Simulation summary

Crystal  Space group  System  Functional  Remark  Result
tetragonal Ge4 N4 Pt1 Zn1  P4₂/mcm, tetragonal  -  HSE06  -  theoretical min. direct gap 2.611 eV
monoclinic K2 Sn1 Te4 Zn2  C2/m, monoclinic  -  HISS  doubtful  me* 0.30 m₀
orthorhombic Cd6 Pd1 Pt1 Sr2  Amm2, orthorhombic  -  PET-OMAD-S (machine-learned potential)  -  formation enthalpy -0.38 eV per atom
ZnPd2Cu  Fm-3m  on the lattice of MgPd2Cu  PBEsol  -  lowest zone-centre optic mode frequency (negative when imaginary) 139.6 1/cm
tetragonal Be1 Mg1 P4 Si2  I4̄, tetragonal  -  LDA  -  formation enthalpy -0.36 eV per atom
Ti4C2SnP  P-6m2  -  r2SCAN  -  atomic volume 13.7 Å^3/atom
hexagonal ordered AgGa₀.₅Al₀.₅O₂  P6̄m2, hexagonal  -  HSE06  -  theoretical min. direct gap 3.637 eV
tetragonal ordered BeZn₀.₅Hg₀.₅Se₂  I4̄, tetragonal  -  PBEsol  -  formation enthalpy -0.60 eV per atom
orthorhombic Hg3 Se2 Te1  Imm2, orthorhombic  in the unit cell of Cd₃Se₂Te  r2SCAN  -  ⟨dNN⟩ 2.689 Å; mean bond length between the Hg site and its 4 nearest neighbours 2.718 Å
Pd3Au  I4/mmm  -  LAK  -  relative total energy (Pm3̄m phase taken as zero) 0.21 meV atom⁻¹
Si2Ge3  C2/m  -  r2SCAN  -  formation enthalpy 0.01 eV per atom
Pd2GeSb  Pmc21  -  TPSS  doubtful: it includes the strain energy of another functional's geometry  formation enthalpy -0.38 eV per atom